GeSi7 (R3m, rhombohedral), neutral H interstitial (H_i), Ge-rich case, periodic cell with 32 atoms | MACE-MPA-0 (machine-learned potential) | formation energy: 1.0 eV
In2PSb (P3m1, trigonal) | PET-OMat-S+D3(BJ) (machine-learned potential) (remark: without LO-TO splitting) | highest-frequency Γ mode without LO–TO splitting: 286 cm-1